We ran PET-OMAD-S (machine-learned potential) on tetragonal InO (I4/mmm) and found that its mean atomic volume is 18.2 Å3/atom.
We ran mBJ on rhombohedral CdGaSbS (R3m) and found that its reciprocal of the direction-averaged inverse hole effective mass is 0.193 mₑ.
We ran rVV10 on rhombohedral TiSnPtS6 (R3) (6 GPa) and found that its calculated energy gap is 0.00 eV.
When monoclinic Ag2In2Se3S (C2) is calculated with r2SCAN+D4 (remark: doubtful: it includes the strain energy of another functional's geometry), the formation energy is -0.54 eV per atom.
We ran r2SCAN+D3(BJ)-ATM on monoclinic K2ScSbTe3S (Pm) (under uniaxial strain of +2.4% in the [001] direction) and found that its average high-frequency dielectric constant is 8.237 and its direction-averaged n(0) is 2.870.
We ran DFT-LDA on orthorhombic CdZn3S4 (Amm2) (+1.6% equibiaxial strain in (001)) and found that its mean atomic volume is 20.1 Å3/atom.
We ran revPBE0 on monoclinic CuNiGe3O8 (Cm) and found that its highest zone-center phonon frequency of the computed cell is 755.1 cm^-1, its largest local magnetic moment (spin contribution) is 1.750 μB and its enthalpy of mixing ΔH_mix from the C2/m end members Ni2Ge3O8 and Cu2Ge3O8 is 0.775 meV/atom.
We ran DFT (PBEsol) on tetragonal Li2BaTe2 (I4/mmm) and found that its calculated minimum vertical band gap is 1.132 eV.
We ran MACE-MPA-0 (machine-learned potential) on monoclinic Ti3Se2S4 (C2/m) (remark: doubtful: it includes the strain energy of another functional's geometry) and found that its formation energy is -1.23 eV per atom.
When BiGaF6 (R-3) (+1% biaxial strain in the (11-20) plane) is calculated with DFT (PBEsol), the strain energy is 0.521 meV/atom and the ⟨σ_∥⟩ (tension positive) is 0.545 GPa.
When tetragonal Rh2AgGa3 (P4/mmm) is calculated with r2SCAN meta-GGA, the mean atomic volume is 14.7 Å3/atom.
When orthorhombic RbSr2TaO5 (Immm) is calculated with r2SCAN meta-GGA, the m_e* is 1.46 mₑ.
We ran HSE06 hybrid DFT on TiCdGa2 (P4/mmm) and found that its softest optical mode frequency at q = 0 (negative if unstable) is 114.8 cm^-1.
We ran MS2 on MgGa2Te4 (P-42m) and found that its mean atomic volume is 32.0 Å3/atom.
When cubic LiAu2Sn (Fm-3m) is calculated with r2SCAN meta-GGA, the mean atomic volume is 18.1 Å3/atom.
When tetragonal Pd5InGe (P4/mmm) is calculated with DFT (PBEsol), the density of states within about 0.2 eV of the Fermi energy is 0.322 states/eV per atom, the VRH shear modulus G is 59.34 GPa, the E_VRH is 159.5 GPa, the elastic tensor component C11 is 225.2 GPa, the elastic tensor component C12 is 146.0 GPa and the elastic tensor component C13 is 139.8 GPa.